## nickel (Ni), spin-restricted
r2SCAN meta-GGA results
remark: doubtful: it includes the strain energy of another functional's geometry
energy with respect to the ferromagnetically initialized state: 108.0 meV per Ni atom

## Ni8CN (P4/mmm), AFM, alternating (100) planes
GGA-PBEsol results
remark: doubtful: it includes the strain energy of another functional's geometry
energy with respect to the ferromagnetically initialized state: 0.05 meV per Ni atom

## PdNi2 (Immm), spins alternating (010) planes
GGA-PBEsol results
remark: doubtful: it includes the strain energy of another functional's geometry
energy with respect to the ferromagnetically initialized state: 68.93 meV per Ni atom

## Pd2Ni3 (C2/m), no spin
revPBE results
remark: doubtful: it includes the strain energy of another functional's geometry
energy with respect to the ferromagnetically initialized state: 88.04 meV per Ni atom